Simulation summary

formula  symmetry  functional  result
matlockite-type BaIF  P4/nmm  r²SCAN+rVV10  electron effective mass for density of states calculations 0.51 m₀; N_c at 300 K 9.1e+18 cm^-3; ΔE to next CB 0.57 eV; m_h* 1.8 m₀; m_h* (DOS) 3.7 m₀; N_v at 300 K 1.8e+20 cm^-3
RbYSe2 (rubidium yttrium selenide)  R-3m, no. 166  r²SCAN+rVV10  electron effective mass for density of states calculations 1.4 m₀; N_c at 300 K 4e+19 cm^-3; ΔE to next CB 2.25 eV; m_h* 0.73 m₀; m_h* (DOS) 1.5 m₀; N_v at 300 K 4.5e+19 cm^-3
ZnNiSi2O6  C2/c, no. 15  r²SCAN+U  electron effective mass for density of states calculations 0.49 m₀; N_c at 300 K 8.6e+18 cm^-3; spacing of the two lowest conduction bands in the spin channel of the CBM 0.22 eV; m_h* 6.3 m₀; m_h* (DOS) 7.0 m₀; N_v at 300 K 4.7e+20 cm^-3
cubic perovskite barium stannate  -  r²SCAN  electron effective mass for density of states calculations 0.20 m₀; N_c at 300 K 2.2e+18 cm^-3; ΔE to next CB 3.92 eV; m_h* 1.9 m₀; m_h* (DOS) 6.4 m₀; N_v at 300 K 4.1e+20 cm^-3
RbMgMnTe3 (rubidium magnesium manganese telluride)  P21/m, no. 11  r²SCAN+rVV10  electron effective mass for density of states calculations 2.9 m₀; N_c at 300 K 1.3e+20 cm^-3; spacing of the two lowest conduction bands in the spin channel of the CBM 0.02 eV; m_h* 0.86 m₀; m_h* (DOS) 1.2 m₀; N_v at 300 K 3.2e+19 cm^-3
Zn4MnTe5  Cm  r²SCAN+rVV10  electron effective mass for density of states calculations 2.0 m₀; N_c at 300 K 7.3e+19 cm^-3; spacing of the two lowest conduction bands in the spin channel of the CBM 0.06 eV; m_h* 0.66 m₀; m_h* (DOS) 1.2 m₀; N_v at 300 K 3.4e+19 cm^-3
C3H9F6N3O2V2  P2221, no. 17  r²SCAN+U+rVV10  electron effective mass for density of states calculations 17 m₀; N_c at 300 K 1.7e+21 cm^-3; spacing of the two lowest conduction bands in the spin channel of the CBM 0.00 eV; m_h* (DOS) 30 m₀; N_v at 300 K 4.1e+21 cm^-3; energy separation to the next valence band of the same spin 0.00 eV
Rb2AgSnBr5 (rubidium silver tin bromide)  Cmc21, no. 36  r²SCAN+rVV10  electron effective mass for density of states calculations 1.7 m₀; N_c at 300 K 5.5e+19 cm^-3; ΔE to next CB 0.06 eV; m_h* 1.4 m₀; m_h* (DOS) 2.4 m₀; N_v at 300 K 9.2e+19 cm^-3